Calculated properties

Compound  Space group  Case  Theory  Result
S-MgCuAl2  -  [100], [010] shear strain component = +2.25%  PET-OMAD-S (machine-learned potential)  strain energy 0.874 meV atom⁻¹; shear stress τ 0.786 GPa
CoNi2Si6  Immm, orthorhombic  biaxial ε∥ = -1.5%, (001) plane  GFN1-xTB (tight binding)  strain energy 3.145 meV atom⁻¹; average in-plane stress (σxx + σyy)/2 (tensile > 0) -2.515 GPa
cubic BaTiO3  Pm-3m  +2.4% biaxial strain in the (001) plane  rigid-ion Morse (force field)  strain energy 8.907 meV atom⁻¹; average in-plane stress (σxx + σyy)/2 (tensile > 0) 4.490 GPa
MgTiCo6C2  P4/mmm, tetragonal  -2% uniaxial strain parallel to [100]  MACE-MPA-0 (machine-learned potential)  strain energy 4.238 meV atom⁻¹; uniaxial tensile stress (negative in compression) -6.507 GPa
quartz (silicon dioxide)  P3_221, trigonal  +3% uniaxial strain parallel to [1-100]  PET-OMAD-S (machine-learned potential)  strain energy 2.566 meV atom⁻¹; uniaxial tensile stress (negative in compression) 2.146 GPa
WSeTe  P-3m1, trigonal  biaxial ε∥ = +2%, (0001) plane  LDA  strain energy 11.43 meV atom⁻¹; average in-plane stress (σxx + σyy)/2 (tensile > 0) 4.076 GPa
cubic tungsten(VI) oxide  -  biaxial ε∥ = -3%, (110) plane  PET-OMAD-S (machine-learned potential)  strain energy 35.86 meV atom⁻¹; average in-plane stress (σxx + σyy)/2 (tensile > 0) -14.55 GPa
Pt10AuAlP2  Pmmm, orthorhombic  biaxial ε∥ = +0.75%, (001) plane  MACE-MPA-0 (machine-learned potential)  strain energy 1.081 meV atom⁻¹; average in-plane stress (σxx + σyy)/2 (tensile > 0) 1.457 GPa